Computed values

## gaseous VF3, name: vanadium trifluoride
ωB97M-V//ωB97X-D3(BJ) results
V 3d character of the excess-electron orbital in the relaxed anion: 72 %
V 4s character of the excess-electron orbital in the relaxed anion: 26 %
root-mean-square orbital radius r$_{rms}$ of the excess electron (relaxed anion): 1.4 angstrom

## monoclinic ZrO$_2$ (P21/c) (011) surface, with water at a chemical potential of -1.5 eV from a free molecule's energy at 0 K, lowest termination found
r2SCAN+rVV10 results
remark: this method missed its lab check
surface energy: 1.50 J/m²